Computed values

| Crystal | Symmetry | System | Functional | Remark | Result |
|---|---|---|---|---|---|
| silicon carbide | Imm2, #44 | - | r2SCAN | - | a 2.933 angstrom; unit-cell parameter b 3.101 angstrom; lattice parameter c 14.06 angstrom |
| Cs2Rb2TeSSe4 | Cm, #8 | - | MS0 | - | formation energy referenced to the Cm phases of Rb4TeSSe4 and Cs4TeSSe4 5.538 meV atom⁻¹ |
| RbGeSbBr6 | P312, #149 | (11-20)-oriented surface, film 10.8 angstroms in thickness | PBEsol | - | conduction band minimum below the vacuum level 4.01 eV |
| Pb2ZrTiO6 | Cm | N substituting for O (next to 2 Zr), 1 in 18 | r²SCANh | doubtful | calculated largest gap near E_F 1.488 eV |
| Zr3VTe8 | R-3m | Bi substituting for Te (next to 1 V and 2 Zr), 1 in 16 | rMS-RPBEl | - | mean density of states in a window of roughly ±0.4 eV centred on E_F 0.474 states/eV per atom; spin polarisation of the electronic states near the Fermi level 26.62 %; total spin moment per cell 3.438 Bohr magnetons; maximum site-projected spin moment 1.856 Bohr magnetons |
| TiPdGe | P-62m | - | PET-MAD-S 1.6 (machine-learned potential) | - | ΔE_f -0.71 eV per atom |
| LaMn4Al8 | C2/m, #12 | Ge-for-Al substitution (10-fold site), sublattice concentration 1/16 | LDA | not the ground state; doubtful: it includes the strain energy of another functional's geometry | substitution energy E_sub -0.04 eV |
| CaPbGeO4 | Fdd2 | - | PBEsol | doubtful: the cell and its end members may not have kept one structure | formation energy referenced to the Fddd phases of Ca2GeO4 and Pb2GeO4 -3.226 meV atom⁻¹ |
| RhGaSe3 | - | neutral missing Ga atom in a sheet, 20-atom supercell | HSE06 | doubtful | conduction band minimum below the vacuum level 5.95 eV |
| Zn6S5Se | C2 | (100) surface, 17.2 Å film | LDA | - | ionization energy 5.95 eV |
| Mn2FeGa | Fm-3m, #225 | (110)-oriented surface, film 4.1 angstroms in thickness | PBEsol | - | surface formation energy 2.26 J/m2 |
| Hg2ZnSTe2 | Cm | Sb substituting for Te (site 2 of 4), 1 in 12 | r2SCAN | - | substitution energy E_sub 0.99 eV |
| CsReCl6 | - | (11-20) film, about 14 Å thick (on the ordered crystal's own axes), with F for the outermost Cl | HSE06 | - | net spin moment 0.25 μB per atom |
| AuSn2Sb | R-3m | (11-20) surface, 8.4 Å film | r²SCAN+SOC | doubtful: it includes the strain energy of another functional's geometry | surface formation energy 0.53 J/m2 |
| CdZnS2 | Pmc21 | (010) surface, 13.8 Å film | HSE06 | - | calculated VBM–CBM gap 2.78 eV |
| CuZrP2 | P4/nmm, #129 | (100)-oriented surface, film 8.9 angstroms in thickness | BLYP | - | work function φ 3.98 eV |